Simulation summary

Sc4Ge3 (space group I-43d) | r²SCAN | D(EF): 0.11 per eV per atom
YNiCu4 (space group P-6m2) | r²SCAN | D(EF): 0.53 per eV per atom
Ba7RhAu3 (space group Cm) | r²SCAN | D(EF): 0.65 per eV per atom
Pt6Zn8Ga (space group R-3) | r²SCAN | D(EF): 0.36 per eV per atom
CoGa2IrO8 (space group Cmmm) | r2SCAN+U | D(EF): 0.26 per eV per atom
La5TaN6 (space group C2/m) | r²SCAN | D(EF): 0.25 per eV per atom
Ca2Pt6GeP (space group Pmmn) | r²SCAN | D(EF): 0.45 per eV per atom
V3Cr2Fe (space group P4/mmm) | r²SCAN | D(EF): 0.45 per eV per atom
Sc2Pd3Au4 (space group C2/m) | r²SCAN | D(EF): 0.47 per eV per atom
SrCuSi (space group P63/mmc) | r²SCAN | D(EF): 0.61 per eV per atom
La2Ga6Sn (space group P-3m1) | r²SCAN | D(EF): 0.37 per eV per atom
Sr2Ir2Si (space group C2/c) | r²SCAN | D(EF): 0.29 per eV per atom